First-principles data

amorphous C37Si32N31 (2.604 g/cc) | r²SCAN+rVV10 (remark: a learned potential made the glass) | P -3.0 GPa
amorphous Si73H27 at 1.958 g/cm³ | r²SCAN+rVV10 (remark: a learned potential made the glass) | P 1.1 GPa
amorphous Si88H12 (2.167 g/cc) | r²SCAN+rVV10 (remark: a learned potential made the glass) | P 0.2 GPa
amorphous Si58C19H16O7 at 2.481 g/cm³ | r²SCAN+rVV10 (remark: a learned potential made the glass) | P 2.1 GPa
amorphous C59H41 (1.643 g/cc) | r²SCAN+rVV10 (remark: a learned potential made the glass) | P 2.9 GPa
amorphous Si75H20C5 (2.280 g/cc) | r²SCAN+rVV10 (remark: a learned potential made the glass; the alloy has partly unmixed) | P 3.4 GPa
amorphous C65B25N10 at 2.802 g/cm³ | r²SCAN+rVV10 (remark: a learned potential made the glass) | P 8.7 GPa
amorphous N38Si32H30 (2.261 g/cc) | r²SCAN+rVV10 (remark: a learned potential made the glass) | P -0.2 GPa